With PBE, we obtain for CoNiGeSi (P21) (+1.2% uniaxial strain along [100]) a unit-cell edge length a of 4.617 angstrom, a b-axis lattice constant of 4.569 angstrom, a unit-cell parameter c of 4.560 angstrom, a crystal density of 7.540 g cm⁻³, a ⟨d_NN⟩ of 2.355 angstrom and a shortest Co–X distance (X in the first shell) of 2.314 angstrom. With r2SCAN, we obtain for Zr2InC MAX phase a unit-cell edge length a of 3.363 angstrom, a unit-cell parameter c of 15.04 angstrom, a crystal density of 6.971 g cm⁻³, a ⟨d_NN⟩ of 2.523 angstrom, a shortest In–X distance (X in the first shell) of 3.183 angstrom and a maximum distance from In to its first-shell neighbors of 3.363 angstrom. In experiments on Zr2InC (P63/mmc), a = 3.34, c = 14.91 Å (MAX phase) and the density is 7.1 g/cm³ (theoretical density from lattice parameters).